Simulation summary

| formula | system | theory | remark | ν_anh (Morse estimate) [cm-1] |
|---|---|---|---|---|
| α-cristobalite SiO2(101) surface with 4.9 single silanol groups per nm² | band of the O-H stretch of hydrogen-bonded OH bonded to Hf and Si (one mode per cell) at the reacting site after the step O-HfCl3* + H2O2 → O-HfCl2(OOH)* + HCl (earlier: HfCl4 binds at O-H and loses Cl as HCl), computational cell 1.6 nm² in area | r²SCAN+rVV10 | such values missed their lab check in r2SCAN+rVV10; the product may have lower forms; rough for a hydrogen-bonded group | 3280 |